DFT results

| compound | symmetry | case | theory | result |
|---|---|---|---|---|
| h-BN | P63/mmc | Co_B center | hybrid DFT (HSE06) | distance between Co and its nearest neighbor N in the +1 charge state 1.75 Å; Co off-site displacement, q = +1 0.99 Å; distance between Co and its nearest neighbor N in the 0 charge state 1.77 Å; Co off-site displacement, q = 0 1.03 Å; distance between Co and its nearest neighbor N in the -1 charge state 1.85 Å; Co off-site displacement, q = -1 1.17 Å |
| ordered In0.125Al0.875N | Cm | Co_Al center, ordered compound, not a random alloy, Wyckoff site 4b, 4 × N at d_avg = 1.89 Å | DFT (r2SCAN) | distance between Co and its nearest neighbor N in the +2 charge state 1.77 Å; Co off-site displacement, q = +2 0.02 Å; distance between Co and its nearest neighbor N in the 0 charge state 1.92 Å; Co off-site displacement, q = 0 0.02 Å; distance between Co and its nearest neighbor N in the -1 charge state 1.98 Å; Co off-site displacement, q = -1 0.04 Å |
| GaAl7N8 | Cm | Co on Ga's site, an ordered alloy | hybrid DFT (HSE06) | distance between Co and its nearest neighbor N in the +1 charge state 1.89 Å; Co off-site displacement, q = +1 0.01 Å; distance between Co and its nearest neighbor N in the 0 charge state 1.93 Å; Co off-site displacement, q = 0 0.02 Å; distance between Co and its nearest neighbor N in the -1 charge state 2.01 Å; Co off-site displacement, q = -1 0.01 Å |
| YAl3N4 | Cm | Co on Y's site, an ordered alloy | DFT (r2SCAN) | distance between Co and its nearest neighbor N in the +2 charge state 1.75 Å; Co off-site displacement, q = +2 0.02 Å; distance between Co and its nearest neighbor N in the -1 charge state 1.98 Å; Co off-site displacement, q = -1 0.07 Å |